Formula  Case  Functional  Remark  Result
the reaction Ru(cyclo[CCHCHCHCH])* → Ru* + cyclo[CCHCHCHCH]* on Ru(10-11)  -  harmonic transition-state theory on optB88-vdW//rev-vdW-DF2  the same calculation in rev-vdW-DF2 missed its lab check on barriers; an adsorbate's ring lies on the surface, and has nearly left its metal  log10 of the forward rate coefficient in s⁻¹ at 200 °C 6.5; log10 of the forward rate coefficient in s⁻¹ at 300 °C 7.7; log10 of the forward rate coefficient in s⁻¹ at 400 °C 8.5
CCCO(a) → C2(a) + CO(a) on the rhodium (100) surface  -  harmonic transition-state theory on rev-vdW-DF2  this method missed its lab check on barriers  log10 of the forward rate coefficient in s⁻¹ at 200 °C 7.0; log10 of the forward rate coefficient in s⁻¹ at 300 °C 8.1; log10 of the forward rate coefficient in s⁻¹ at 400 °C 8.9; log10 of the site-normalized backward rate constant in s⁻¹ at unit coverages, 300 °C 3.5
the reaction H2O2* → OOH* + H* on Ir(111) precovered with 3.1 acac per nm²  1.61 nm² cell, acac: acetylacetonate  harmonic transition-state theory on r2SCAN+rVV10//rev-vdW-DF2  the same calculation in rev-vdW-DF2 missed its lab check on clean surfaces' barriers; the layer has a lower arrangement that the search missed; the search may have missed a lower arrangement of the layer  log10 of the forward rate coefficient in s⁻¹ at 200 °C 8.6; log10 of the forward rate coefficient in s⁻¹ at 300 °C 9.1; log10 of the forward rate coefficient in s⁻¹ at 400 °C 9.4
elementary step NH3* → NH2* + H* on (CH3)3CN-covered Mo(321) with 3.0 preadsorbed (CH3)3CN per nm²  surface cell area 1.67 nm²  harmonic transition-state theory on rev-vdW-DF2  this method missed its lab check on clean surfaces' barriers; the layer rearranges into a lower form than its reference; the layer has a lower arrangement that the search missed; counts from the reactant's rearranged layer; the top may be too high, as its layer is in a higher form than the reactant's; the search may have missed a lower arrangement of the layer  log10 of the forward rate coefficient in s⁻¹ at 200 °C 6.9; log10 of the forward rate coefficient in s⁻¹ at 300 °C 7.9; log10 of the forward rate coefficient in s⁻¹ at 400 °C 8.6